Simulation summary

PBEsol predicts that the Sc4Pd2AuIn (11-20) surface (space group R-3m, rhombohedral) (9.5 Å film) has a work function of 3.67 eV.
mBEEF predicts that a freestanding sheet of NiTe (space group R3m, rhombohedral) (3 layers) has a work function of 4.96 eV.